When HfWO4 [I41md] (with the lattice vectors of IrWO4) is calculated with PBEsol, the DOS near EF (about ±0.4 eV) is 0.354 states/eV per atom.
We ran PBEsol on In5Zn [Pmma] (with the lattice vectors of Mg5Zn) and found that its DOS near EF (about ±0.4 eV) is 0.450 states/eV per atom.
When Sn5SiGe6 [P3m1] is calculated with LDA, the DOS near EF (about ±0.4 eV) is 0.079 states/eV per atom.
We ran SOGGA on Pd9CuSn2 [P4/mmm] (uniaxially strained by -1% along [110]) and found that its DOS near EF (about ±0.4 eV) is 0.828 states/eV per atom.
We ran r2SCAN on MnNi15 [Pm-3m] and found that its DOS near EF (about ±0.4 eV) is 1.375 states/eV per atom, its spin polarization ratio near the Fermi energy is -69.39 % and its max. atomic spin moment ms is 3.681 Bohr magnetons.
We ran GFN1-xTB (tight binding) on Zr3TaSe8 [C2/m] (remark: doubtful: it relaxed to a cell whose proportions differ from the given one's by over 8%) and found that its DOS near EF (about ±0.4 eV) is 0.645 states/eV per atom and its total energy with respect to the R-3m-ordered phase is -0.313 meV atom⁻¹.
We ran LAK on Sr3Sc2HfO9 [P-3m1] and found that its DOS near EF (about ±0.4 eV) is 0.708 states/eV per atom.
When TaFeN4 [P21212] is calculated with r2SCAN, the DOS near EF (about ±0.4 eV) is 0.453 states/eV per atom.
When ZrTiPt10P2 [I4/mmm] is calculated with optPBE-vdW, the DOS near EF (about ±0.4 eV) is 0.531 states/eV per atom.
When SnSeTe [P1] (with the lattice vectors of WSeTe) is calculated with optPBE-vdW, the DOS near EF (about ±0.4 eV) is 0.423 states/eV per atom.
We ran MS0 on FeRh2In [P4/mmm] (parallel spin configuration) and found that its DOS near EF (about ±0.4 eV) is 0.444 states/eV per atom, its spin polarization ratio near the Fermi energy is -38.86 % and its max. atomic spin moment ms is 3.332 Bohr magnetons.
We ran r2SCAN+SOC on Ir3Rh3Pt2Al8 [Fmm2] (Fmm2 chemical order, 43% hetero-pairs) and found that its DOS near EF (about ±0.4 eV) is 0.262 states/eV per atom.
We ran PBEsol on Nb4ZrB6 [Cmmm] (on the lattice of Nb4VB6) and found that its DOS near EF (about ±0.4 eV) is 0.193 states/eV per atom.
We ran PBEsol on Ti2Nb4Ni9 [P-1] and found that its DOS near EF (about ±0.4 eV) is 0.962 states/eV per atom, its isotropic shear modulus μ (Hill approximation) is 55.94 GPa, its polycrystalline Young's modulus (Hill) is 153.5 GPa, its total energy with respect to the Cm-ordered phase is 0.551 meV atom⁻¹, its Poisson's ratio from the Hill-averaged bulk and shear moduli is 0.372 and its polycrystalline P-wave velocity is 5.668 km s⁻¹.
When TiNbSi4 [C2/m] (under biaxial strain of +3% in the (001) plane) is calculated with WC, the DOS near EF (about ±0.4 eV) is 0.454 states/eV per atom.
We ran r2SCAN+SOC on La3Pd4Si4 [Immm] and found that its DOS near EF (about ±0.4 eV) is 0.624 states/eV per atom.
We ran revTPSS on IrCo2Ni2Si10 [R3m] and found that its DOS near EF (about ±0.4 eV) is 0.220 states/eV per atom.
When ZrRuFeSn [P-43m] is calculated with PBEsol, the DOS near EF (about ±0.4 eV) is 0.353 states/eV per atom, the isotropic shear modulus μ (Hill approximation) is 104.8 GPa, the polycrystalline Young's modulus (Hill) is 267.6 GPa, the highest Γ-point phonon frequency of the simulation cell is 257.6 cm^-1, the total energy with respect to the F-43m-ordered phase is -7.995 meV atom⁻¹ and the Poisson's ratio from the Hill-averaged bulk and shear moduli is 0.277.
We ran PBEsol on Rb2CrCl2Br2 [I4/mmm] (no spin) and found that its DOS near EF (about ±0.4 eV) is 1.008 states/eV per atom.
We ran HSE06 on CoPt3Al12 [P4/mmm] (under biaxial strain of -2.25% in the (001) plane) and found that its DOS near EF (about ±0.4 eV) is 0.300 states/eV per atom.
When Nb11W [Immm] (+1.5% uniaxial strain along [010]) is calculated with r2SCAN, the DOS near EF (about ±0.4 eV) is 1.277 states/eV per atom, the energy relative to the unstrained structure is 0.581 meV atom⁻¹ and the uniaxial stress σ (positive in tension) is 0.643 GPa.
We ran TM on NbCu2CoAl2 [Pmma] (uniaxially strained by +1% along [010]) and found that its DOS near EF (about ±0.4 eV) is 0.577 states/eV per atom.
When Si2CGe [Cmm2] (+3% uniaxial deformation along [001], cell otherwise fixed) is calculated with GFN1-xTB (tight binding), the DOS near EF (about ±0.4 eV) is 0.056 states/eV per atom.
We ran PBEsol on Ge8Bi2AsP3 [Pm] and found that its DOS near EF (about ±0.4 eV) is 0.389 states/eV per atom.
When LuVO3 [Pnma] (pressure: 5 GPa) is calculated with OFR2, the DOS near EF (about ±0.4 eV) is 0.394 states/eV per atom, the spin polarization ratio near the Fermi energy is 99.94 % and the max. atomic spin moment ms is 1.799 Bohr magnetons. Experiment gives LuVO3 (distorted perovskite, Pnma) at ambient pressure an ordered moment of 1.18 μB (for V, 4.2 K, neutron diffraction).
When Y3ZnGa2 [I4/mmm] (under biaxial strain of +3% in the (001) plane) is calculated with r2SCAN, the DOS near EF (about ±0.4 eV) is 0.544 states/eV per atom, the energy relative to the unstrained structure is 11.85 meV atom⁻¹ and the average in-plane stress (tensile positive) is 2.951 GPa.
When LaCoGe [P4/nmm] (AFM, alternating (001) planes) is calculated with r2SCAN (remark: doubtful: it relaxed to a cell whose proportions differ from the given one's by over 8%), the DOS near EF (about ±0.4 eV) is 0.647 states/eV per atom, the max. atomic spin moment ms is 1.469 Bohr magnetons and the ΔE vs. the FM-initialized calculation is 5.94 meV per Co atom.
When C6H3I2NTe3 [P-1] is calculated with rVV10, the DOS near EF (about ±0.4 eV) is 0.137 states/eV per atom.
We ran r2SCAN on HfFePb [Pnma] (remark: doubtful: the average over energy may be far from the value at the Fermi level itself, and can even change the other way) and found that its DOS near EF (about ±0.4 eV) is 0.772 states/eV per atom.
When orthorhombic lanthanum titanium trioxide is calculated with r2SCAN, the DOS near EF (about ±0.4 eV) is 0.481 states/eV per atom.
When NiPd7Al8 [Cm] is calculated with AM05, the DOS near EF (about ±0.4 eV) is 0.426 states/eV per atom.
When NbAs2 [Pa-3] is calculated with PBEsol, the DOS near EF (about ±0.4 eV) is 1.236 states/eV per atom and the ΔE (vs. C2/m phase) is 776.1 meV atom⁻¹.